Calculated properties

We ran HSE06 on a Pt_i center in beta-SiC (ground-state configuration along the migration path) (remark: a rival form or path lies close; not checked against measurements) and found that its lowest principal value of the defect elastic dipole, q = +2, Fermi energy at the valence-band maximum (expansion positive) is 26.2 eV, its P2 (principal elastic dipole components ordered P1 ≤ P2 ≤ P3, positive = expansive), q = +2, EF = E_VBM is 27.3 eV and its highest principal component of the elastic dipole tensor, P_max (charge state +2, Fermi level at the valence band maximum, positive for expansion of the host) is 46.5 eV.